Simulation summary

amorphous ternary oxide containing indium and gallium in a mole ratio of 1 to 1, Ga atom (bonded to 4 O; to 5 O without the defect; 2.95 Å from the defect) at an O vacancy holding one H (charge -1; as H on metal; the missing O was bonded to 1 In and 2 Ga; nearest metals Ga at 1.7 Å, In at 2.0 Å, Ga at 3.0 Å, Ga at 3.5 Å and Ga at 3.5 Å) by r2SCAN (remark: such values missed their lab check; a learned potential made the glass; it may ionize in a larger cell; metals trap two of the electrons, and in HSE06 such forms are almost never as stable as charge +1; includes a lasting rearrangement of the glass) → gallium-71 quadrupolar coupling C_Q -10.1 MHz, electric field gradient asymmetry parameter 0.50
amorphous indium gallium zinc oxide with an atomic ratio of In:Ga:Zn = 1:3:6, Ga atom (bonded to 5 O; 3.68 Å from the defect) at interstitial H (charge +1; as a hydroxyl; nearest metals Ga at 2.4 Å, Ga at 2.5 Å, Zn at 2.8 Å, In at 3.4 Å and Zn at 3.5 Å) by HSE06 on r2SCAN geometries (remark: such values missed their lab check; a learned potential made the glass) → gallium-71 quadrupolar coupling C_Q 27.5 MHz
amorphous Ga-Zn oxide (Ga:Zn = 5:1), Ga atom (bonded to 5 O at 1.91 to 1.98 Å), defect-free, quenched sample 7 by LAK on r2SCAN geometries (remark: such values missed their lab check; a learned potential made the glass) → gallium-71 quadrupolar coupling C_Q 20.8 MHz
amorphous ternary oxide containing indium and gallium in a mole ratio of 1 to 5, Ga atom (bonded to 4 O; 3.19 Å from the defect) at an O vacancy with one H 2.2 Å away (charge -1; as H on metal; the missing O was bonded to 3 Ga; the metals nearest to the vacant site are Ga at 1.5 Å, Ga at 1.6 Å, Ga at 2.2 Å, In at 3.2 Å and Ga at 3.4 Å) by LAK on r2SCAN geometries (remark: such values missed their lab check; a learned potential made the glass; metals trap two of the electrons, and in HSE06 such forms are almost never as stable as charge +1) → gallium-71 quadrupolar coupling C_Q -18.1 MHz
amorphous ternary oxide containing gallium and zinc in a mole ratio of 1 to 1, Ga atom (bonded to 4 O; to 5 O without the defect; 3.83 Å from the defect) at interstitial H (charge -1; as a hydroxyl; nearest metals Ga at 2.4 Å, Zn at 2.5 Å, Zn at 2.5 Å, Ga at 2.8 Å and Ga at 3.0 Å) by LAK on r2SCAN geometries (remark: such values missed their lab check; a learned potential made the glass; metals trap two of the electrons; the sign means little, as η is near 1) → gallium-71 quadrupolar coupling C_Q 16.6 MHz
amorphous indium gallium zinc oxide with an atomic ratio of In:Ga:Zn = 2:3:1, Ga atom (bonded to 4 O at 1.85 to 1.93 Å), quenched structure 3, no defects by r2SCAN with semicore states (remark: such values missed their lab check; a learned potential made the glass) → gallium-71 quadrupolar coupling C_Q 25.7 MHz
amorphous In-Ga-Zn oxide (In:Ga:Zn = 3:2:1), Ga atom (with a share of the trapped electrons; neighbours O at 1.87, 1.93, 1.98 and 2.24 Å; nearest metal In at 2.58 Å; 1.64 Å from the defect) at an O vacancy (charge 0; the missing O was bonded to 1 In, 2 Ga and 1 Zn; nearest metals In at 1.6 Å, Ga at 1.6 Å, Ga at 2.7 Å, Zn at 3.1 Å and Ga at 3.2 Å) by r2SCAN (remark: such values missed their lab check; a learned potential made the glass; the structure isn't a minimum in HSE06; the sign means little, as η is near 1) → gallium-71 quadrupolar coupling C_Q 13.3 MHz, electric field gradient asymmetry parameter 0.96
amorphous ternary oxide containing gallium and zinc in a mole ratio of 2 to 1, Ga atom (bonded to 4 O at 1.83 to 1.87 Å) (the 3rd highest in coupling of 3 such), quenched structure 4, no defects by r2SCAN with semicore states (remark: such values missed their lab check; a learned potential made the glass) → gallium-71 quadrupolar coupling C_Q -12.3 MHz
amorphous indium gallium zinc oxide with an atomic ratio of In:Ga:Zn = 2:1:3, Ga atom (bonded to 4 O at 1.82 to 1.90 Å) (the higher in coupling of 2 such), quenched structure 7, no defects by r2SCAN with semicore states (remark: such values missed their lab check; a learned potential made the glass) → gallium-71 quadrupolar coupling C_Q 21.3 MHz
reduced-density amorphous InGaZnO4 (ρ = 4.75 g cm⁻³), Ga atom (bonded to 4 O; 3.22 Å from the defect) at an O vacancy holding two H (charge 0; as two H on metals; the missing O was bonded to 2 In, 1 Ga and 1 Zn; nearest metals In at 2.0 Å, Ga at 2.3 Å, Zn at 2.6 Å, In at 2.6 Å and Zn at 3.5 Å) by LAK on r2SCAN geometries (remark: such values missed their lab check; a learned potential made the glass; includes a lasting rearrangement of the glass) → gallium-71 quadrupolar coupling C_Q 19.8 MHz
amorphous indium gallium zinc oxide with an atomic ratio of In:Ga:Zn = 2:1:2, Ga atom (bonded to 5 O; 3.34 Å from the defect) at interstitial H (charge -1; as H on metal; nearest metals Zn at 1.6 Å, Ga at 1.8 Å, In at 2.8 Å, In at 3.1 Å and In at 3.3 Å) by r2SCAN (remark: such values missed their lab check; a learned potential made the glass; usually not the lowest form at this charge) → gallium-71 quadrupolar coupling C_Q -16.3 MHz, electric field gradient asymmetry parameter 0.25
amorphous In-Ga oxide (In:Ga = 1:2), Ga atom (neighbours O at 1.80, 1.83 and 2.02 Å; H at 1.55 Å; nearest metal In at 2.99 Å; 1.55 Å from the defect) at an O vacancy holding two H (charge 0; as two H on metals; the missing O was bonded to 2 Ga; nearest metals Ga at 1.7 Å, Ga at 1.9 Å, Ga at 2.6 Å, In at 3.4 Å and In at 3.5 Å) by HSE06 on r2SCAN geometries (remark: such values missed their lab check; a learned potential made the glass; includes a lasting rearrangement of the glass) → gallium-71 quadrupolar coupling C_Q 38.8 MHz, electric field gradient asymmetry parameter 0.59